Simulation summary

Crystal, Space group, System, Method, Remark, Result
triclinic Hg6As3PCl4, P1, -, HSE06+D3, -, alloy formation enthalpy from the P-1 parent compounds Hg3As2Cl2 and Hg3P2Cl2 2.886 meV per atom
rhombohedral Pd6AuSn12, R-3, "neutral native Au interstitial, 38-atom supercell", r2SCAN+rVV10, doubtful, average DOS within approximately ±0.4 eV of the Fermi level 0.422 states/eV per atom
orthorhombic Zr2ZnIn (110) surface, Pmmm, t_film = 5.0 Å, DFT (r2SCAN), -, average DOS within approximately ±0.2 eV of the Fermi level 1.119 states/eV per atom
orthorhombic perovskite LaInO3, -, "Re at the In position, 25% Re substitution", DD-RSH-CAM, doubtful, computed largest energy gap near the Fermi level 2.253 eV
Mn2SnS4, Cmmm, "N substituting for S (5-fold site), 1 in 16", hybrid DFT (HSE06), doubtful: it includes the strain energy of another functional's geometry, energy of substitution 3.6 eV
monoclinic Hf2NiSi2 (010) surface, C2/m, t_film = 5.8 Å, HSEsol, -, average DOS within approximately ±0.2 eV of the Fermi level 0.529 states/eV per atom
rhombohedral CsEuS2 (11-20) surface, R-3m, t_film = 8.3 Å, DFT (PBEsol), -, surface energy σ 0.5 J/m²
orthorhombic Sr3AsSb, Pmmn, -, hybrid DFT (HSE06), -, computed E_gap 1.4 eV
monoclinic Au3InSbBi, P2_1/m, -, vdW-DF-cx, -, average DOS within approximately ±0.4 eV of the Fermi level 0.429 states/eV per atom
Ta5W4Al, P4/mmm, "(110) surface, 4.6 Å film", r2SCAN+SOC, -, computed E_gap 0.0 eV
orthorhombic Sr4Au6AlGa, Fmm2, -, hybrid DFT (HSE06), -, average DOS within approximately ±0.4 eV of the Fermi level 0.462 states/eV per atom
ScIn3S6, P21/m, -, DFT (LDA), -, electron effective mass 0.16 m0
post-perovskite CaIrO3, -, "Cl at the O position (4-fold site), substitution level 1/18", DFT (PBEsol), -, average DOS within approximately ±0.4 eV of the Fermi level 0.522 states/eV per atom
orthorhombic Ti2Rh5Si, Pbam, -, DFT (r2SCAN), -, average DOS within approximately ±0.4 eV of the Fermi level 0.393 states/eV per atom
tetragonal TaMnPt2 (100) surface, I4/mmm, t_film = 3.9 Å, HSE03, -, computed E_gap 0.0 eV
Ta2W2S7Se, Cm, -, MACE-MPA-0 (machine-learned potential), doubtful: it includes the strain energy of another functional's geometry, formation enthalpy -0.9 eV/atom